r²SCAN ΔSCF predicts that an O atom (neighbours Zn at 1.94 Å (which has 4 O), Zn at 1.96 Å (4 O), In at 2.00 Å (4 O); 3.72 Å from the defect) at an O vacancy (charge 0; the missing O was bonded to 1 In, 1 Ga and 1 Zn; nearest metals Zn at 1.7 Å, In at 1.7 Å, Ga at 2.8 Å, In at 3.1 Å and Ga at 3.3 Å) in amorphous InGaZnO4 of low density (5.24 g/cm³) (remark: not checked against measurements; a learned potential made the glass) has an oxygen 1s core-level binding energy minus its mean value in the film without defects of -0.70 eV.